Calculated properties

## beta-Si3N4 (P63/m), Ge on Si's site next to interstitial O, charge -1, spin 1/2, about C1 symmetry, nucleus: Si with 4 N at 1.71 to 1.74 Å, 2.84 Å from the atom with the most spin
HSE06 hybrid DFT results
remark: this charge is never the stable one; the isotropic part lacks core polarization
isotropic part of the ²⁹Si hyperfine tensor: 2.50 MHz
²⁹Si dipolar hyperfine coupling T (A∥ = a_iso + 2T): -0.86 MHz

## 4H-silicon carbide, cobalt-for-silicon substitution, 4H polytype, charge 0, spin 1/2, on the hexagonal site of Si, about Cs symmetry, nucleus: Si with 4 C at 1.88 to 1.90 Å, 3.08 Å from the atom with the most spin, mean of 2 alike
DD-PBE0 on HSE06 geometries results
remark: may be spin-contaminated; the isotropic part lacks core polarization
isotropic part of the ²⁹Si hyperfine tensor: -8.41 MHz
²⁹Si dipolar hyperfine coupling T (A∥ = a_iso + 2T): -0.44 MHz

## diamond cubic Si (Fd-3m), C on Si's site next to Sb on Si's site, charge 0, spin 1/2, about C3v symmetry, nucleus: Si with 4 Si at 2.36 Å, 8.08 Å from the atom with the most spin, mean of 3 alike
PBEsol on HSE06 geometries results
remark: the isotropic part lacks core polarization
isotropic part of the ²⁹Si hyperfine tensor: -21.1 MHz
²⁹Si dipolar hyperfine coupling T (A∥ = a_iso + 2T): -1.00 MHz

## zinc blende Si0.5Ge0.5, vacancy-boron pair (V_Si–B_Si), an ordered alloy, charge 0, spin 1/2, about Cs symmetry, nucleus: Si with 4 Ge at 2.40 to 2.41 Å, 6.11 Å from the atom with the most spin, mean of 2 alike
DD-PBE0 on HSE06 geometries results
remark: the isotropic part lacks core polarization
isotropic part of the ²⁹Si hyperfine tensor: -11.2 MHz
²⁹Si dipolar hyperfine coupling T (A∥ = a_iso + 2T): -2.38 MHz

## α-quartz SiO2 (P3221), N on O's site, charge 0, spin 1/2, about C1 symmetry, nucleus: Si with 3 O at 1.61 to 1.62 Å and 1 N at 1.70 Å, 1.7 Å from the atom with the most spin, mean of 2 alike
r2SCAN on HSE06 geometries results
remark: the isotropic part lacks core polarization
isotropic part of the ²⁹Si hyperfine tensor: 41.2 MHz
²⁹Si dipolar hyperfine coupling T (A∥ = a_iso + 2T): -0.77 MHz

## disilicon dinitride oxide (Si2N2O) (Cmc2_1), oxygen divacancy (V_O–V_O), charge +1, spin 1/2, about Cs symmetry, nucleus: Si with 1 O at 1.63 Å and 3 N at 1.72 to 1.75 Å, 2.99 Å from the atom with the most spin, mean of 2 alike
r2SCAN on HSE06 geometries results
remark: this charge is never the stable one; the isotropic part lacks core polarization
isotropic part of the ²⁹Si hyperfine tensor: -8.07 MHz
²⁹Si dipolar hyperfine coupling T (A∥ = a_iso + 2T): -0.93 MHz